Compound & Symmetry & Theory & Result \\
\hline
Sn3Te2Se & P-3m1 & r2SCAN+rVV10 & net moment 0.0 μB per atom \\
ZnBeO2 & Pna21 & r²SCAN & volume 9 Å³ per atom \\
ReRuAlSi2 & I4mm & r²SCAN & density 9.36 g/cm³; energy above competing phases -11 meV/atom; cohesive energy 5.96 eV/atom; states at Fermi level 0.06 per eV per atom \\
Sr10Nb6O25 & P-6 & HSE & calculated least direct gap 3.51 eV \\
LuBi3O6(0 0 1) slab & I-42m & r²SCAN & surface energy 0.7 J/m² \\
Na14Li & I4/m & r²SCAN & volume 37 Å³ per atom \\
Sn5Se9 & R-3m & r2SCAN+rVV10 & bulk modulus 32 GPa \\
Zr2GeSiSe2 & P-4m2 & GGA-PBEsol & bulk modulus 120 GPa \\
NbRe5N3 & P63mc & r²SCAN & density 16.90 g/cm³; energy above competing phases 51 meV/atom; cohesive energy 6.84 eV/atom; states at Fermi level 0.37 per eV per atom \\
Be4BO4N & R3m & HSE06+D3 & volume 6 Å³ per atom \\
LaHf2N3 & Immm & GGA-PBEsol & net moment 0.0 μB per atom \\
NiPt2Sn3 & P63/mmc & r²SCAN & volume 19 Å³ per atom \\
potassium cuprate(III) (KCuO2) & Cmcm & r²SCAN & calculated least direct gap 1.68 eV \\
molybdic anhydride (MoO3) & Cc & r²SCAN & bulk modulus 76 GPa \\
CsNiO2 & I-42d & r2SCAN+U & net moment 0.0 μB per atom \\
Cs2Ti9Pb5Bi6 & Fmmm & r2SCAN+rVV10 & density 8.39 g/cm³; energy above competing phases 13 meV/atom; cohesive energy 3.78 eV/atom; states at Fermi level 0.50 per eV per atom \\